{"compound": "Ge3W2O12", "space_group": "R-3c", "system": "(01-15) face", "method": "r2SCAN", "surface energy σ [J/m2]": 0.80}
{"compound": "6H-SiC", "space_group": "P63mc", "experimental value": "electronic permittivity 6.7 (6H, 300 K)", "method": "HSE06, on the structure from r2SCAN", "optical dielectric constant ε∞ calculated with HSE06": 6.45}
{"compound": "AgPt2HfLi2", "space_group": "P4/mmm", "method": "PBEsol", "bulk modulus B0 [GPa]": 112}
{"compound": "GaIn2SiS3", "space_group": "P-3m1", "method": "an independent-particle absorption spectrum (r2SCAN, shifted to HSE06's gap)", "calculated absorption onset relative to the band gap [eV]": 0.43, "birefringence at a wavelength of 589 nm": 0.192, "RI at 589 nm": 2.92}
{"compound": "PbGa2O5", "space_group": "C2/c", "method": "HSE06", "calculated band gap Eg [eV]": 2.39}
{"compound": "CaBeO2", "space_group": "P3121", "system": "temperature: 300", "method": "HSE06", "lattice thermal conductivity along the c axis at 300 K (BTE, HSE06) [W/m·K]": 10.15}
{"compound": "Ga2GeSe", "space_group": "I-42d", "system": "wavelength: 940, thickness: 800, diameter: 10, bias: 2.8, gap: HSE06, bands: hse06", "method": "HSE06, with r2SCAN's spin-orbit correction", "calculated band gap energy Eg of the photodiode material [eV]": 1.19}
{"compound": "GeS", "space_group": "Cmc21", "method": "r2SCAN+D4", "shear modulus G [GPa]": 15, "Young's modulus E [GPa]": 39}